At the PBE level, GaAl2N3 [P3m1] (+2% biaxial strain in the (0001) plane) shows a length of lattice vector a of 3.210 angstrom, a lattice parameter c of 7.654 angstrom, a crystal density of 4.029 g/cc, a mean nearest-neighbour distance of 1.923 angstrom, a shortest center-to-vertex distance in the Al coordination polyhedron of 1.900 angstrom and a longest center-to-vertex distance in the Al coordination polyhedron of 1.948 angstrom.
At the PBEsol level, Pt3Pd5 [Cmm2] (+2% biaxial strain in the (001) plane) shows a longest center-to-vertex distance in the Pd coordination polyhedron of 2.802 angstrom and an ε_⊥ (normal to the (001) plane) of -1.898 %.
At the HSE06 level, YAlN2 [P3m1] shows a computed smallest valence-to-conduction band gap at the same k-point of 3.754 eV.
At the SevenNet-l3i5+D3(BJ) (machine-learned potential) level, Cs3CdCl5 [I4/mcm] shows a bulk modulus B of 12 GPa.
According to PBEsol, MoNi [P4/mmm] (+0.8% biaxial strain in the (001) plane) has a mean density of states in a window of roughly ±0.2 eV centred on E_F of 1.040 states/eV per atom, a Fermi velocity averaged over the Fermi surface of 3.965 10⁵ m/s, a strain energy per atom of 1.214 meV per atom and a mean in-plane stress (negative in compression) of 2.460 GPa.
According to PET-OMat-S (machine-learned potential), PdAuAg6In4 [Cm] has a Voigt–Reuss–Hill shear modulus of 19.21 GPa, a Young's modulus (Voigt–Reuss–Hill average) of 53.31 GPa, an isotropic Poisson ratio (VRH) of 0.388, a v_L (polycrystal) of 3.204 km s⁻¹, a v_t (polycrystal) of 1.372 km s⁻¹ and an elastic Debye temperature θ_D of 172.7 K.
At the MACE-MPA-0 (machine-learned potential) level, Ga3LuO6 [Cm] (remark: without LO-TO splitting) shows a highest-frequency Γ mode without LO–TO splitting of 691 cm-1.
According to LDA, Li2HfO3 [C2/m] has an average electron effective mass of 0.84 m_e.